Cr₅Pt (Cmmm)
functional: DFT (PBEsol)
remark: doubtful
density of states within about 0.2 eV of the Fermi level: 0.713 states/eV per atom
spin polarisation near the Fermi level: 30.70 %
shear modulus (Hill average): 102.0 GPa
Young's modulus (Hill average): 262.4 GPa
largest spin moment on one atom: 1.907 μB
Poisson's ratio (Hill average): 0.285

HfRuRhAl (F-43m)
functional: DFT (PBEsol)
remark: without LO-TO splitting
top optical phonon: 285 cm⁻¹

MoMn2Al (Fm-3m), -3% biaxial strain in the (001) plane
functional: MACE-MPA-0 (machine-learned potential)
remark: without LO-TO splitting
top optical phonon: 366 cm⁻¹

Ti₃Ru₄Cu (R3̄m)
functional: DFT (r2SCAN)
density of states within about 0.2 eV of the Fermi level: 0.642 states/eV per atom

NaBaYWO₆ (F4̄3m)
functional: MS1
volume: 14 Å³ per atom

In₃Al₂P₃Sb₂ (R3m)
functional: DFT (PBEsol)
lowest optical phonon at the zone centre (negative if imaginary): 28.39 cm⁻¹

LiLuPtSn (F4̄3m)
functional: SG4
remark: without LO-TO splitting
top optical phonon: 347 cm⁻¹

ordered In₀.₇₅Ga₀.₂₅Sb (I4̄2m)
functional: SCAN
remark: doubtful: it includes the strain energy of another functional's geometry
energy of formation: -0.2 eV per atom